Simulation summary

formula, space group, system, theory, result
Pb7SnTe8, "Fm-3m, no. 225", "Sn 3d core electrons, reference: white tin, in space group 141", DFT-r2SCAN, binding energy with respect to the top of the valence band 485.70 eV; core-level shift 0.80 eV; ΔBE (initial-state contribution) 0.23 eV; core-hole screening contribution to the binding energy shift 0.57 eV
chalcopyrite CuBSe2, "I-42d, no. 122", Cu 2p3/2 core electrons, DFT-HSE06, binding energy with respect to the top of the valence band 930.02 eV